DFT results

1. NaLuHg₂O₄ [C2/m]: r²SCAN calculated minimum direct band gap 2.65 eV
2. Pd₅ZnSe [P4/mmm]: r²SCAN mean atomic volume 15.6 Å³/atom
3. NaGeBr3 [Cc]: r²SCAN+rVV10 total magnetic moment per atom 0.00 Bohr magnetons per atom
4. Cd₂SeCl₂ [I4̄m2]: r²SCAN+D4 mean atomic volume 27.7 Å³/atom